ωB97X-D3(BJ) gives the gas-phase abstraction Ru(cymene)(tmm) + CH3 → Ru(cyclo[C(C(CH3)2)CHCHC(CH3)CHCH])(tmm) + CH4 (cymene: p-cymene, tmm: trimethylenemethane) a first product's Hirshfeld charge on ruthenium of 0.34 e, an interatomic distance R(C-H) of the newly created bond in the second product of 1.10 Å, a Mayer bond order between the newly bonded C and H atoms in the second product of 1.00 and a q_Hirshfeld(C) in product 2 of -0.17 e.
ωB97M-V/C-PCM//B3LYP-D4 gives the aqueous cleavage of the Si-N bond of Si(OPO(OH)2)(OH)2-NHSiH3 (a cluster model of nitride in phosphoric acid) by H3PO4 (3 further explicit waters, etchant at 1 mol/L, associative path) (remark: this method missed its lab check; ωB97M-V's Si-N barriers are far below those from measured etch rates) an activation free energy at 25 °C (largest rise from the reactants or any earlier minimum) of 49.2 kJ/mol and a log10 of the per-bond transition state theory rate in s⁻¹ at 25 °C in 1 M etchant of 4.2.
r²SCAN+rVV10//rev-vdW-DF2 gives the elementary step TaCl5* + AlI2* → TaCl4* + AlClI2* on Al-terminated Al3Ta(110) (remark: the same calculation in rev-vdW-DF2 missed its lab check) an activation energy E_a (reference: reactants adsorbed separately) of 0.07 eV.
r²SCAN-D4//PBE0-D3(BJ) predicts that the gas-phase reaction VOCl3 + NH3 → VOCl2(NH2) + HCl (remark: not checked against measurements; the barrier from the reactants' complex may be much higher) has a ΔH‡ (298 K), one step, relative to separated reactants of 62.5 kJ/mol.
PBE0-D3(BJ)//ωB97X-D3(BJ) predicts that the Cl-loss channel forming NbOCl⁻ in DEA to gaseous NbOCl2 (remark: not checked against measurements) has a thermodynamic energy threshold E_thr at 0 K of 3.11 eV.
B3LYP-D4/C-PCM with no outer waters gives aqueous C2H4O2S (singlet, protonated at carboxyl O and thiol S; ligand, in any protonation state: thioglycolate) an O–H bond length of the H with the most positive partial charge of 0.977 Å and a zero-point vibrational energy of 159.8 kJ/mol.
r²SCAN molecular dynamics gives the recoil ejection of AlF from the surface of fluorinated α-Al2O3(0001), with 15.3 bridging F per nm² (kick along the outward normal to the group AlF as a whole with ligands that it shared with its neighbours, which has 3 Al-O, 2 Al-F and 1 F-Al bonds to the surface and whose Al lies 0.84 Å below the highest atom, 1.37 nm² cell at 0 K, one trajectory after a recoil of 7.416 eV) (remark: may be off, as the trajectory didn't conserve energy well) a mag. moment on the AlF (atomic spheres, 154.67 fs) of 0.00 Bohr magnetons.
optB88-vdW//r²SCAN+rVV10 gives HfCl4 adsorbed on a full inhibitor layer of pivalic acid (bound by tBuCOOH + OH* → C5H9O2* + H2O; 2.8 per nm²), less one molecule per cell, on amorphous SiO2 with 4.1 OH/nm² (1.45 nm² cell) (remark: not checked against measurements; one patch of a glass that a learned potential made; the slab has a lower form) a molecular adsorption energy (negative if bound) of -1.25 eV.